Simulation summary

harmonic transition-state theory on optB88-vdW//rev-vdW-DF2 run on the reaction AlH2(N(CH3)3)* → AlH2* + N(CH3)3* on Al/Co-terminated CoAl(110) (remark: the same calculation in rev-vdW-DF2 missed its lab check on barriers) finished: lg(k_fwd/s⁻¹) at 200 °C = 6.9, lg(k_fwd/s⁻¹) at 300 °C = 8.0, lg(k_fwd/s⁻¹) at 400 °C = 8.8, log10 of the reverse rate constant in s⁻¹ at 300 °C, per site at unit coverages = 9.3
optB88-vdW//rev-vdW-DF2 run on CHC(O)CHCCHC(a) → CCHCCHCO(a) + CH(a) on the ruthenium (0001) surface (remark: not checked against measurements) finished: Δ_rE for separately adsorbed species = -0.77 eV